DFT results

r2SCAN meta-GGA gives TaNbNi (Fmmm) a nearest neighbours (Ni–Ni) of 2.43 Å, a nearest neighbours (Ta–Ni) of 2.61 Å and a nearest neighbours (Nb–Ni) of 2.65 Å.
r2SCAN meta-GGA gives L12 ZrRh3 (Pm-3m) a nearest neighbours (Zr–Rh) of 2.78 Å.
r²SCAN+U gives Li2MnCrP2O8 (P21/m, no. 11) a nearest neighbours (P–O) of 1.52 Å, a nearest neighbours (Cr–O) of 2.03 Å, a nearest neighbours (Li–O) of 2.10 Å and a nearest neighbours (Mn–O) of 2.13 Å.
r2SCAN meta-GGA predicts that NpSr2N3 (Cmc21, no. 36) has a nearest neighbours (Np–N) of 2.04 Å and a nearest neighbours (Sr–N) of 2.46 Å.
r²SCAN+rVV10 gives Fr2AgBi (Cmcm) a nearest neighbours (Ag–Bi) of 2.76 Å and a nearest neighbours (Fr–Ag) of 3.90 Å.
r2SCAN meta-GGA predicts that Sn4GaBa2 (P21/m, no. 11) has a nearest neighbours (Ga–Sn) of 2.71 Å, a nearest neighbours (Ba–Sn) of 3.48 Å and a nearest neighbours (Ba–Ga) of 3.50 Å.
r2SCAN meta-GGA predicts that InAu5Cu2 (I4/mmm, no. 139) has a nearest neighbours (Au–Au) of 2.86 Å, a nearest neighbours (Au–In) of 2.86 Å and a nearest neighbours (Cu–Au) of 2.86 Å.
r2SCAN meta-GGA predicts that CrMn3P4 (Pm) has a nearest neighbours (Mn–P) of 2.34 Å and a nearest neighbours (Cr–P) of 2.39 Å.